First-principles data

Compound	Symmetry	System	Theory	Remark	A<sub>iso</sub>(¹⁷⁷Hf) [MHz]	¹⁷⁷Hf anisotropic hyperfine parameter b (A∥ = a + 2b) [MHz]
monoclinic HfO<sub>2</sub>	P2<sub>1</sub>/c	silicon replacing hafnium next to sulfur replacing oxygen, charge +1, spin 1/2, on the O site with 4 Hf at a mean 2.20 Å, about C1 symmetry, nucleus: Hf with 6 O at 1.99 to 2.22 Å and 1 S at 2.57 Å, 2.57 Å from the atom with the most spin	DD-PBE0 on HSE06 geometries	this charge is never the stable one; the isotropic part lacks core polarization	4.47	4.30